Computed values

half-Heusler YPdSb | r2SCAN+rVV10 | shear modulus G 49 GPa | Young's modulus (Y) 127 GPa
AgSbS16F6 in C2/c | r2SCAN+rVV10 (remark: with a line 87% as strong at 155 cm⁻¹) | dominant Raman peak position (120–400 cm⁻¹ window) 228 cm^-1
Ga1 Ir1 Sr2 in R3m | r²SCAN | median-to-maximum ratio of the plasma frequencies along the three principal axes 1 | planar-surface α$_{s}$ 44 % | T$_{vis}$ (daylight, 10 nm thick film) 35 % | localized surface plasmon resonance quality factor −ε$_{1}$/ε$_{2}$ at 633 nm 0.02 | R at 633 nm 40 % | reflectance contrast between polarisations at 633 nm 27 points
dysprosium orthochromite in Pnma | r2SCAN+U (remark: 4f moments left out) | net magnetic moment μ 0.00 Bohr magnetons per atom
O1 Zn2 Zr4 in C2/m | PBEsol | shear modulus G 65 GPa | Young's modulus (Y) 167 GPa
BaTe4O9 in C2/c | r²SCAN | electron DOS mass 1.99 mₑ | density of states effective mass of holes m$_{dh}$ 3.85 mₑ | closest approach in energy of the next band to the lowest conduction band in the vicinity of the CBM 0.00 eV | effective electron mass m$_{n}$* in the direction of lowest mass 1.68 mₑ | effective electron mass m$_{n}$* in the direction of largest mass 2.60 mₑ | magnitude of the exchange splitting of the conduction band edge 0.00 eV
dimagnesium silicate in Cmc2$_{1}$ | r2SCAN0 | theoretical band gap 8.35 eV; vs experimental value: Mg2SiO4 (forsterite, Pnma): band gap = 8.7 eV (300 K, normal-incidence specular reflectance)
Pb3SnTe4 in P4/mmm | r2SCAN+rVV10 | atomic volume 33.6 Å3/atom
Bi3 O1 Sr6 in Cmc2$_{1}$ | r2SCAN+rVV10 | shear modulus G 11 GPa | Young's modulus (Y) 29 GPa
Ca1 O7 Si2 Zr1 in C2 | HSE06 | theoretical band gap 6.64 eV
Cd1 Mg1 P4 Sn2 in I$\bar{4}$ | r2SCAN+rVV10 | net magnetic moment μ 0.00 Bohr magnetons per atom
Bi3 Mg1 O6 in R$\bar{3}$ | r²SCAN | E$_{f}$ -1.47 eV per atom